Calculated properties

When ordered Hf0.5Zr2.5In4 (Cmmm, #65) is calculated with WC (remark: doubtful: it includes the strain energy of another functional's geometry), the enthalpy of mixing ΔH_mix from the P4/mbm end members Hf3In4 and Zr3In4 is -5.690 meV per atom.